DFT results

With PBE, we obtain for MgCd2S3 [P63mc] (-1% biaxial strain in the (10-10) plane) a directional harmonic mean hole mass ⟨1/m_h*⟩⁻¹ of 0.469 mₑ, a strain-induced change in total energy of 1.392 meV/atom and a mean in-plane normal stress in the tension-positive convention of -0.776 GPa.

Calculations on rhombohedral ScIn2AlO6 [R3] with PBE (remark: doubtful) yield a directional harmonic mean hole mass ⟨1/m_h*⟩⁻¹ of 2.333 mₑ.